We ran DFT (r2SCAN) on an O atom (bonded to 4 In; 3.24 Å from the defect) at an O vacancy holding one H (charge +1; as H on metal; the missing O was bonded to 3 In and 1 Zn; nearest metals Zn at 2.0 Å, In at 2.1 Å, In at 2.2 Å, In at 2.8 Å and In at 3.5 Å) in amorphous In-Zn-O with In:Zn = 2:1 (remark: such values missed their lab check; a learned potential made the glass) and found that its oxygen-17 quadrupolar coupling C_Q is 2.32 MHz and its electric field gradient asymmetry parameter is 0.48.

When an O atom (bonded to 2 Ga and 1 Zn; 3.38 Å from the defect) at an O vacancy (charge +2; the missing O was bonded to 1 Ga and 2 Zn; nearest metals Zn at 2.5 Å, Zn at 2.5 Å, Ga at 2.8 Å, Ga at 3.1 Å and Ga at 3.4 Å) in amorphous Ga-Zn-O with Ga:Zn = 1:1 is calculated with DFT (r2SCAN) (remark: such values missed their lab check; a learned potential made the glass; includes a lasting rearrangement of the glass), the oxygen-17 quadrupolar coupling C_Q is 4.60 MHz and the electric field gradient asymmetry parameter is 0.32.

When an O atom (bonded to 2 In and 1 Ga at 1.82 to 2.05 Å) in amorphous InGaZnO_x (In/Ga/Zn molar ratio 3/2/1) (defect-free, quenched sample 8) is calculated with HSE06 on r2SCAN geometries (remark: such values missed their lab check; a learned potential made the glass), the oxygen-17 quadrupolar coupling C_Q is 4.78 MHz.

We ran DFT (r2SCAN) on an O atom (bonded to 2 Ga and 1 Zn; 2.62 Å from the defect) at an O vacancy holding two H (charge +2; as one H on metal and a hydroxyl; the missing O was bonded to 3 Ga; nearest metals Ga at 1.5 Å, Zn at 2.9 Å, Ga at 3.0 Å, Ga at 3.0 Å and Ga at 3.0 Å) in amorphous InGaZnO_x (In/Ga/Zn molar ratio 1/4/1) (remark: such values missed their lab check; a learned potential made the glass; includes a lasting rearrangement of the glass) and found that its oxygen-17 quadrupolar coupling C_Q is 5.02 MHz and its electric field gradient asymmetry parameter is 0.14.

We ran LAK on r2SCAN geometries on an O atom (bonded to 3 Ga; 3.10 Å from the defect) at an O vacancy (charge 0; the missing O was bonded to 3 Ga; nearest metals Ga at 1.5 Å, Ga at 1.6 Å, Ga at 2.4 Å, In at 3.4 Å and Ga at 3.4 Å) in amorphous In-Ga-O with In:Ga = 1:1 (remark: such values missed their lab check; a learned potential made the glass) and found that its oxygen-17 quadrupolar coupling C_Q is 5.71 MHz.

We ran HSE06 on r2SCAN geometries on an O atom (bonded to 3 Ga and 1 Zn; 3.51 Å from the defect) at interstitial H (charge +1; as a hydroxyl; nearest metals Ga at 2.4 Å, Zn at 2.5 Å, Ga at 2.6 Å, Ga at 3.0 Å and Ga at 3.1 Å) in amorphous Ga-Zn-O with Ga:Zn = 2:1 (remark: such values missed their lab check; a learned potential made the glass) and found that its oxygen-17 quadrupolar coupling C_Q is 2.22 MHz.

When an O atom (of a hydroxyl; neighbours Ga at 1.90 Å (which has 4 O), In at 2.25 Å (6 O), Zn at 2.25 Å (5 O); H at 0.970 Å; 0.97 Å from the defect) at an O vacancy holding two H (charge +2; as one H on metal and a hydroxyl; the missing O was bonded to 1 In, 2 Ga and 1 Zn; nearest metals Ga at 1.8 Å, Ga at 2.3 Å, In at 2.4 Å, Zn at 2.8 Å and Ga at 3.4 Å) in amorphous InGaZnO_x (In/Ga/Zn molar ratio 2/3/1) is calculated with HSE06 on r2SCAN geometries (remark: such values missed their lab check; a learned potential made the glass), the oxygen-17 quadrupolar coupling C_Q is -6.38 MHz and the electric field gradient asymmetry parameter is 0.29.

We ran LAK on r2SCAN geometries on an O atom (bonded to 1 In, 1 Ga and 1 Zn; 3.86 Å from the defect) at an O vacancy (charge +2; the missing O was bonded to 1 In and 2 Ga; nearest metals Ga at 1.7 Å, Ga at 2.2 Å, In at 2.3 Å, Zn at 3.1 Å and In at 3.3 Å) in amorphous InGaZnO_x (In/Ga/Zn molar ratio 2/1/1) (remark: such values missed their lab check; a learned potential made the glass; includes a lasting rearrangement of the glass) and found that its oxygen-17 quadrupolar coupling C_Q is 4.04 MHz.

When an O atom (bonded to 2 In and 1 Zn at 1.92 to 2.21 Å) in amorphous In-Ga-Zn oxide (In:Ga:Zn = 2:1:2) (defect-free, quenched sample 5) is calculated with DFT (r2SCAN) (remark: such values missed their lab check; a learned potential made the glass), the oxygen-17 quadrupolar coupling C_Q is 2.28 MHz and the electric field gradient asymmetry parameter is 0.82.

We ran HSE06 on r2SCAN geometries on an O atom (bonded to 3 In; 3.49 Å from the defect) at interstitial H (charge -1; as H on metal; nearest metals In at 1.9 Å, In at 2.8 Å, In at 2.8 Å, In at 3.1 Å and In at 3.5 Å) in amorphous In₂O₃ (a-In₂O₃) (remark: such values missed their lab check; a learned potential made the glass; usually not the lowest form at this charge) and found that its oxygen-17 quadrupolar coupling C_Q is 5.79 MHz.

When an O atom (bonded to 4 Zn; 3.58 Å from the defect) at interstitial H (charge -1; as a hydroxyl; nearest metals Zn at 2.4 Å, Zn at 2.5 Å, Zn at 2.5 Å, Zn at 2.8 Å and Zn at 3.1 Å) in amorphous Ga-Zn-O with Ga:Zn = 1:5 is calculated with HSE06 on r2SCAN geometries (remark: such values missed their lab check; a learned potential made the glass; it may ionize in a larger cell; metals trap two of the electrons, and in HSE06 such forms are almost never as stable as charge +1), the oxygen-17 quadrupolar coupling C_Q is 2.19 MHz.

When an O atom (bonded to 1 In and 4 Zn at 1.96 to 2.60 Å) in amorphous In-Ga-Zn oxide (In:Ga:Zn = 1:3:6) (defect-free, quenched sample 5) is calculated with HSE06 on r2SCAN geometries (remark: such values missed their lab check; a learned potential made the glass), the oxygen-17 quadrupolar coupling C_Q is 1.36 MHz.